Calculated properties

r²SCAN+rVV10 gives Ba4BiSbN (space group I4mm, tetragonal) an energy of formation of -1.06 eV per atom.